DFT results

| Crystal | Symmetry | Case | Theory | Remark | Result | experimental value |
|---|---|---|---|---|---|---|
| AlCoNi | I4mm, no. 107 | - | DFT (PBEsol) | - | D(E) averaged from about 0.2 eV below to about 0.2 eV above E_F 1.353 states/eV per atom; average v_F 1.935 10⁵ m/s; spin polarisation near the Fermi level -54.29 %; largest on-site spin moment 0.603 Bohr magnetons | - |
| ordered Hf0.2Zr0.4Ti0.4N | R-3m, no. 166 | - | DFT (PBE) | - | D(E) averaged from about 0.2 eV below to about 0.2 eV above E_F 0.356 states/eV per atom | - |
| Cu3Al | P4/mmm | - | DFT-LDA | - | D(E) averaged from about 0.2 eV below to about 0.2 eV above E_F 0.291 states/eV per atom; average v_F 10.97 10⁵ m/s | - |
| Heusler MnNi2Sn | Fm-3m | -1% uniaxial strain along [110] | DFT (PBEsol) | - | D(E) averaged from about 0.2 eV below to about 0.2 eV above E_F 0.656 states/eV per atom; average v_F 4.342 10⁵ m/s; spin polarisation near the Fermi level -27.72 %; largest on-site spin moment 3.459 Bohr magnetons; total energy per atom referenced to zero strain 0.277 meV atom⁻¹; uniaxial normal stress (compression negative) -0.757 GPa | - |
| TaSb | P63/mmc, no. 194 | - | DFT (PBEsol) | - | D(E) averaged from about 0.2 eV below to about 0.2 eV above E_F 1.423 states/eV per atom | - |
| NiAu7 | Fm-3m, no. 225 | - | r2SCAN meta-GGA | doubtful | D(E) averaged from about 0.2 eV below to about 0.2 eV above E_F 0.344 states/eV per atom | - |
| cubic antiperovskite MgCNi3 | - | - | DFT (PBEsol) | - | D(E) averaged from about 0.2 eV below to about 0.2 eV above E_F 0.865 states/eV per atom | - |
| CrWN2 | Pmm2, no. 25 | +2% strain along the [010] axis, no transverse cell relaxation | revPBE | - | D(E) averaged from about 0.2 eV below to about 0.2 eV above E_F 0.652 states/eV per atom; average v_F 3.282 10⁵ m/s | - |
| ZrNb3Si4 | Pmm2, no. 25 | - | DFT-LDA | - | D(E) averaged from about 0.2 eV below to about 0.2 eV above E_F 0.493 states/eV per atom | - |
| RuCoAl2 | P4/mmm, no. 123 | at a pressure of 6 GPa | DFT (PBEsol) | - | D(E) averaged from about 0.2 eV below to about 0.2 eV above E_F 0.529 states/eV per atom; average v_F 4.094 10⁵ m/s | - |
| hexagonal close-packed lutecium | - | - | DFT (PBE) | - | D(E) averaged from about 0.2 eV below to about 0.2 eV above E_F 1.734 states/eV per atom; average v_F 2.902 10⁵ m/s | - |
| AgAu4Al | P-6m2, no. 187 | in the AgAu4In lattice | WC | - | D(E) averaged from about 0.2 eV below to about 0.2 eV above E_F 0.300 states/eV per atom | - |
| CoNiAl2 | P4/mmm, no. 123 | - | DFT-LDA | - | D(E) averaged from about 0.2 eV below to about 0.2 eV above E_F 0.567 states/eV per atom; average v_F 3.891 10⁵ m/s | - |
| ordered TiTa0.5Nb0.5W2 | P2/m, no. 10 | uniaxially strained by -0.75% along [100] | DFT (PBE) | - | D(E) averaged from about 0.2 eV below to about 0.2 eV above E_F 1.157 states/eV per atom | - |
| KLaHfNbO6 | F-43m, no. 216 | at a pressure of 1.5 GPa | DFT (PBEsol) | - | D(E) averaged from about 0.2 eV below to about 0.2 eV above E_F 0.243 states/eV per atom | - |
| CaGa2 | P63/mmc, no. 194 | biaxially strained by +2% in the (0001) plane, cell otherwise fixed | DFT (PBEsol) | - | D(E) averaged from about 0.2 eV below to about 0.2 eV above E_F 0.142 states/eV per atom; total energy per atom referenced to zero strain 7.557 meV atom⁻¹; average in-plane stress (tensile positive) 2.818 GPa | - |
| germanium | Ia-3, no. 206 | - | GFN1-xTB (tight binding) | - | D(E) averaged from about 0.2 eV below to about 0.2 eV above E_F 0.168 states/eV per atom; VRH shear modulus G 33.33 GPa; polycrystalline Young's modulus (Hill) 85.01 GPa; ΔE relative to P63/mmc 131.5 meV atom⁻¹ | Ge (Fd-3m): shear modulus 54.8 GPa, Young's modulus 132 GPa |
| LaCu3Pt2 | P6/mmm | -1.6% uniaxial strain along [1-100] | r2SCAN meta-GGA | - | D(E) averaged from about 0.2 eV below to about 0.2 eV above E_F 0.269 states/eV per atom; total energy per atom referenced to zero strain 2.157 meV atom⁻¹; uniaxial normal stress (compression negative) -2.291 GPa | - |
| InGa2Sb2As | P3m1, no. 156 | - | SCAN | - | D(E) averaged from about 0.2 eV below to about 0.2 eV above E_F 0.074 states/eV per atom | - |
| NiAs-type molybdenum mononitride | - | - | r2SCAN meta-GGA | - | D(E) averaged from about 0.2 eV below to about 0.2 eV above E_F 0.451 states/eV per atom; average v_F 7.186 10⁵ m/s | - |
| Co4GeTi | P-6m2 | at 5 GPa | r2SCAN meta-GGA | - | D(E) averaged from about 0.2 eV below to about 0.2 eV above E_F 0.870 states/eV per atom | - |
| tantalum(IV) selenide | - | nanosheet | DFT (PBE) | - | D(E) averaged from about 0.2 eV below to about 0.2 eV above E_F 0.595 states/eV per atom; average in-plane Young's modulus of the sheet 76.70 N/m | - |
| TaMoS2Se2 | Pm, no. 6 | - | PBE+D3(BJ) | - | D(E) averaged from about 0.2 eV below to about 0.2 eV above E_F 0.535 states/eV per atom | - |
| Y2InP3 | P-6m2, no. 187 | - | DFT (PBE) | - | D(E) averaged from about 0.2 eV below to about 0.2 eV above E_F 0.202 states/eV per atom | - |